crystal  space group  case  method  remark  surface energy [J/m²]
Ti6Hg2C5  P63/mmc  (0001)-oriented surface  r²SCAN+rVV10  -  1.0
LiAl16Te8S16  Cm  (112)-oriented surface  r2SCAN meta-GGA  -  0.5
MgZrAs2  I41/amd  (100)-oriented surface  r2SCAN meta-GGA  -  0.5
Mg3CdV4F16  Imm2  (101) surface  r²SCAN+U  may be polar  0.8
SrNi4O8  R-3m  (01-12) surface  r²SCAN+U  -  0.9
AgCuZnSiS4  I-4  (110) surface  r2SCAN meta-GGA  -  0.7
Hf2Ta4Rh7Sb6As  P1  (010)-oriented surface  r2SCAN meta-GGA  may be polar  1.7
ZnBe3Te4  P-43m  (100)-oriented surface  r2SCAN meta-GGA  -  0.6
Pd3Pb3Bi4  R-3  (21-31)-oriented surface  r²SCAN+rVV10  perhaps lowered by a distortion  0.7
Ta3Al3C  Fd-3m  (110) surface  r2SCAN meta-GGA  -  2.3
ordered MgSe0.5S0.5  P-4m2  (100)-oriented surface  r2SCAN meta-GGA  -  0.6
GaNb3O9  Pmc21  (001)-oriented surface  r2SCAN meta-GGA  may be polar  0.7